## otherwise clean Si(001)-2×1 with an in-plane strain of +3.0%, reaction SiH2* → SiH* + H* (decomposition of an adsorbed fragment; the group's H moves to a surface Si atom that is two bonds from its site) bridging the two atoms of one dimer (Si and Si), surface supercell of 2.51 nm²
transition-state theory on HSE06-D3(BJ)//r²SCAN+rVV10 results
remark: r2SCAN+rVV10 missed its lab check on barriers; a bare dimer is flat rather than buckled in some state; on this stretched face a flat dimer may be lower; the path was followed in a higher electronic state
log10 of the rate constant of crossing the barrier in s⁻¹ (400 °C): 4.1
log10 of the rate constant of crossing the barrier in s⁻¹ (600 °C): 6.1
log10 of the rate constant of crossing the barrier in s⁻¹ (800 °C): 7.4
log10 of the rate constant of crossing the barrier in s⁻¹ (1000 °C): 8.3